Computed values

Formula & Symmetry & Case & Method & Calculated lowest direct band-gap energy E_dir [eV] & Strain energy [meV/atom] & Mean in-plane normal stress in the tension-positive convention [GPa] \\
\hline
TiP₂O₆F₂ & P-3m1 & biaxial ε_∥ = -1.5%, (0001) plane & HSE06+D3 & 4.233 & 5.215 & -4.030 \\